DFT results

Within optB88-vdW//rev-vdW-DF2, the reaction Co(tmeda)* → Co(CH3N(CH3)CH2CHN(CH3)CH3)* + H* on Co/Si-terminated CoSi2(110) (tmeda: tetramethylethylenediamine) (remark: this method puts whole depositions too far uphill) is found to have a reaction energy (each species adsorbed separately) of -0.29 eV.

The reaction Zr-O + NH3 → Zr-NH2 + H-O of one molecule with one Zr-O bond in a-ZrSiO4 (breaking one 1.98 Å bond, chosen for its low saddle-point energy, between an attacked Zr with 6 O ligands and a leaving O linking 2 Zr at an angle of 103°) was studied in r²SCAN+rVV10 (remark: this method missed its lab check on reaction energies; a learned potential made the glass; other bonds change too; the search is unsure in glasses with a metal; the attacked bond doesn't fully break), where its reaction energy (from the free gas and the empty glass, negative if favourable) equals -0.43 eV.

Within HSE06-D3(BJ)//r²SCAN+rVV10, the reaction In(CH3)3(g) → In(CH3)2* + CH3* (dissociative adsorption; In(CH3)2 goes to the P atom and CH3 to the Ga atom) at two bonded surface atoms (bare Ga and bare P) on clean GaP(110) surface (periodic cell with a 1.25 nm² cross section) (remark: not checked against measurements) is found to have a reaction energy (from the separated reactants to the product) of -1.99 eV.

The reaction O-H* + SiH3(NiPr2) → O-SiH3* + HNiPr2 (first ligand exchange) on hydroxylated m-ZrO2 ((-111)) with surface densities of 2.3 terminal OH, 2.3 bridging OH and 2.3 H2O per nm² (1.33 nm² slab cell) was studied in ωB97M-V//r²SCAN+rVV10 (remark: not checked against measurements), where its reaction energy (from the separated reactants to the separated products, at the best site found) equals -0.99 eV.

the reaction CH2CCHCC* → CH2CCH* + C2* on Al/Cu-terminated η2-CuAl(001) (axes b < c < a) was studied in r²SCAN+rVV10//rev-vdW-DF2 (remark: not checked against measurements), where its reaction energy (each species adsorbed separately) equals 0.57 eV.

the loss of one H atom from adsorbed CH2N to the Pt(111) surface, leaving HCN* and H* was studied in rev-vdW-DF2 (remark: not checked against measurements), where its reaction energy (each species adsorbed separately) equals 0.18 eV.

Within r²SCAN+rVV10//rev-vdW-DF2, CH2C(CH2)NH2(ads) → CH2C(CH2)NH(ads) + H(ads) on NiSi(010) (Ni/Si termination, b < a < c) (remark: not checked against measurements) is found to have a reaction energy (each species adsorbed separately) of -0.46 eV.

Within rev-vdW-DF2//r²SCAN+rVV10, the etch step (*N)SiF3 + H(g) → *NH + SiF3(g) (H• breaking the last Si-N back bond, from the N side; once the site has reacted with 2 HF) on β-Si3N4(0001) with F and NH coverages of 6.0 and 6.0 nm⁻² (periodic slab with a lateral area of 1.50 nm²) (remark: not checked against measurements) is found to have a reaction energy (from the separated reactants to the separated products) of -0.06 eV.

the step Ir(cyclo-CCH2CH2CHCHCH2CH2CH)(EtCp)* → Ir(EtCp)* + cyclo-CCH2CH2CHCHCH2CH2CH* on Ir(100) was studied in RPBE//rev-vdW-DF2 (remark: this method puts whole depositions too far uphill; an adsorbate's ring lies on the surface, and has nearly left its metal), where its reaction energy (each species adsorbed separately) equals -1.06 eV.

Within r²SCAN+rVV10//rev-vdW-DF2, the SiH2Cl2* → SiHCl2* + H* step on PtSi(011) with Si termination, axes b < a < c, and 6.3 Cl per nm² preadsorbed (simulation cell of 1.58 nm² in the surface plane) (remark: not checked against measurements; the surface itself rearranges) is found to have a reaction energy (each species adsorbed separately) of 0.01 eV.

Within rev-vdW-DF2, the reaction Al(CH3)3* + NiCl2* → Al(CH3)3Cl* + NiCl* on the Al-terminated NiAl(100) surface (remark: this method puts whole depositions too far uphill; a bond is so stretched that an adsorbate may be little more than its pieces) is found to have a reaction energy (each species adsorbed separately) of 0.07 eV.

The etch step HCl(g) → Cl (on 2 Ga) + H (on 1 O) (HCl splitting its H-Cl bond, starting over Ga and O) on bare β-Ga2O3(010) slab (periodic slab with a lateral area of 1.37 nm²) was studied in r²SCAN+rVV10 (remark: not checked against measurements; the surface is metastable, as it has a lower form), where its reaction energy (from the separated reactants to the product) equals -2.46 eV and its energy of the same dissociation (from the separated reactants to its lowest product found, which may be bonded otherwise than in the equation) equals -2.79 eV.